Relaxed structures from a DFT study of the gas-phase insertion Mo((CH3)3CN)2Cl2 + SiH2 → Mo((CH3)3CN)2(SiH2Cl)Cl

They can include metastable forms and fragments. Learned potentials proposed many of the starting structures.

A free molecule (8 C, 2 Cl, 20 H, 1 Mo, 2 N and 1 Si atoms, singlet), relaxed in ωB97X-D3(BJ):
34
pbc="F F F"
Mo -1.846 -0.353 0.018
C -1.161 3.583 0.329
H -0.56 4.497 0.46
H -1.661 3.627 -0.65
H -1.933 3.553 1.112
C -0.266 2.338 0.41
C 0.39 2.229 1.792
H -0.376 2.173 2.58
H 1.021 3.112 1.981
H 1.021 1.33 1.855
C 0.788 2.36 -0.704
H 1.417 1.46 -0.663
H 1.433 3.246 -0.596
H 0.302 2.405 -1.69
N -1.108 1.176 0.223
C 0.588 -3.394 -0.835
H 1.519 -3.979 -0.776
H -0.267 -4.08 -0.745
H 0.545 -2.912 -1.825
C 0.554 -2.338 0.279
C 0.56 -3.005 1.661
H -0.302 -3.681 1.767
H 1.485 -3.588 1.796
H 0.506 -2.245 2.455
C 1.728 -1.365 0.137
H 2.686 -1.898 0.239
H 1.703 -0.876 -0.849
H 1.676 -0.587 0.913
N -0.702 -1.63 0.15
Cl -3.993 -0.694 0.766
Si -1.425 -0.267 -2.425
H -2.004 -1.435 -3.141
H 0.012 -0.182 -2.782
Cl -2.329 1.414 -3.241

The products' complex (8 C, 2 Cl, 20 H, 1 Mo, 2 N and 1 Si atoms, singlet), relaxed in ωB97X-D3(BJ):
34
pbc="F F F"
Mo -1.351 -1.225 -0.447
C -2.028 2.618 -1.269
H -1.947 3.705 -1.112
H -3.076 2.368 -1.49
H -1.414 2.349 -2.143
C -1.545 1.864 -0.021
C -2.43 2.193 1.189
H -3.479 1.932 0.982
H -2.098 1.627 2.073
H -2.372 3.268 1.419
C -0.077 2.186 0.272
H 0.552 1.929 -0.593
H 0.047 3.259 0.486
H 0.275 1.613 1.142
N -1.701 0.451 -0.296
C 1.978 -3.147 0.674
H 2.992 -3.257 1.09
H 1.987 -3.49 -0.372
H 1.292 -3.791 1.244
C 1.524 -1.682 0.745
C 1.446 -1.208 2.202
H 0.74 -1.83 2.773
H 1.109 -0.162 2.253
H 2.438 -1.28 2.675
C 2.459 -0.789 -0.08
H 3.483 -0.846 0.319
H 2.126 0.258 -0.047
H 2.477 -1.12 -1.129
N 0.194 -1.604 0.18
Cl 0.622 -2.481 -3.364
Cl -3.064 -2.749 -0.27
Si -0.372 -0.79 -2.684
H -1.408 -0.481 -3.705
H 0.622 0.312 -2.698
